CuSeO₄·5H₂O (space group P1̄, #2) by r2SCAN+rVV10 → shear modulus 15.8 GPa, Young's modulus 41.6 GPa, Poisson ratio 0.32, density 2.70 g/cm³, hydrostatic bulk modulus 36.3 GPa, universal anisotropy index 0.70; vs experiment: density = 2.56 g/cm³
BaSrRhCu (space group R3m, #160) by r2SCAN+rVV10 → shear modulus 9.7 GPa, Young's modulus 25.8 GPa, Poisson ratio 0.33, density 5.02 g/cm³, hydrostatic bulk modulus 23.0 GPa, universal anisotropy index 6.5
Ba6Ni5O15 (space group R32) by r2SCAN+U → shear modulus 51.2 GPa, Young's modulus 133 GPa, Poisson ratio 0.30, density 6.21 g/cm³, hydrostatic bulk modulus 108 GPa, universal anisotropy index 0.49
Ti₂Ni₃Cu₃ (space group R32, #155) by r2SCAN → shear modulus 57.0 GPa, Young's modulus 155 GPa, Poisson ratio 0.36, density 7.88 g/cm³, hydrostatic bulk modulus 179 GPa, universal anisotropy index 0.90
Nb₃Se₄ (space group P6₃/m, #176) by r2SCAN → shear modulus 45.2 GPa, Young's modulus 113 GPa, Poisson ratio 0.25, density 6.41 g/cm³, hydrostatic bulk modulus 73.7 GPa, universal anisotropy index 0.53
Sm₉Ga₄ (space group I4/m, #87) by r2SCAN → shear modulus 25.9 GPa, Young's modulus 66.5 GPa, Poisson ratio 0.28, density 7.50 g/cm³, hydrostatic bulk modulus 50.9 GPa, universal anisotropy index 0.59
YScRu (space group P6̄2m, #189) by r2SCAN → shear modulus 30.8 GPa, Young's modulus 83.5 GPa, Poisson ratio 0.35, density 6.06 g/cm³, hydrostatic bulk modulus 95.3 GPa, universal anisotropy index 0.28
HfMnRh₄Zn₂ (space group P4/mmm, #123) by r2SCAN → shear modulus 80.1 GPa, Young's modulus 211 GPa, Poisson ratio 0.32, density 11.2 g/cm³, hydrostatic bulk modulus 192 GPa, universal anisotropy index 0.63
Cs₅FeO₄ (space group P2₁/c, #14) by r2SCAN+U+rVV10 → shear modulus 10.9 GPa, Young's modulus 29.0 GPa, Poisson ratio 0.33, density 5.15 g/cm³, hydrostatic bulk modulus 27.4 GPa, universal anisotropy index 0.24
Ca₂SeS (space group R3̄m, #166) by r2SCAN → shear modulus 39.4 GPa, Young's modulus 95.9 GPa, Poisson ratio 0.22, density 3.23 g/cm³, hydrostatic bulk modulus 56.4 GPa, universal anisotropy index 0.25
ZrRu₄Al₃ (space group P4/mmm, #123) by r2SCAN → shear modulus 103 GPa, Young's modulus 265 GPa, Poisson ratio 0.29, density 8.36 g/cm³, hydrostatic bulk modulus 210 GPa, universal anisotropy index 0.01
Ca₄Al₆O₁₂(SO₄) (space group I4̄, #82) by r2SCAN → shear modulus 34.3 GPa, Young's modulus 89.5 GPa, Poisson ratio 0.30, density 2.55 g/cm³, hydrostatic bulk modulus 76.3 GPa, universal anisotropy index 0.45; vs experiment: Ca4Al6O12(SO4) (ye'elimite, I4132): density = 2.61 g/cm³ (measured specific gravity)
Ta₃NbCr₈ (space group P3m1, #156) by r2SCAN → shear modulus 84.6 GPa, Young's modulus 229 GPa, Poisson ratio 0.35, density 10.6 g/cm³, hydrostatic bulk modulus 255 GPa, universal anisotropy index 0.13
ZnSnWO6 (space group P-31c) by r2SCAN → shear modulus 89.2 GPa, Young's modulus 233 GPa, Poisson ratio 0.31, density 7.67 g/cm³, hydrostatic bulk modulus 200 GPa, universal anisotropy index 0.14
Sc₂CoAuC (space group P4/mmm, #123) by r2SCAN → shear modulus 72.3 GPa, Young's modulus 184 GPa, Poisson ratio 0.27, density 7.76 g/cm³, hydrostatic bulk modulus 132 GPa, universal anisotropy index 0.71
MnMoN₂ (space group P6₃/mmc, #194) by r2SCAN → shear modulus 134 GPa, Young's modulus 342 GPa, Poisson ratio 0.28, density 7.45 g/cm³, hydrostatic bulk modulus 259 GPa, universal anisotropy index 0.46